At the rev-vdW-DF2 level, the conversion of adsorbed N2O to adsorbed N2 plus adsorbed oxygen on Ru(0001) covered beforehand by 0.6 p-cymene per nm² (1.59 nm² cell, cymene: p-cymene) shows a N-O distance in the transition state (breaking bond) of 1.47 Å, a magnitude of the transition state's imaginary frequency (rigid slab) of 43 cm-1, a net Bader charge on the adsorbate in the transition state of -1.28 e and a zero-point correction to the forward barrier of -0.01 eV.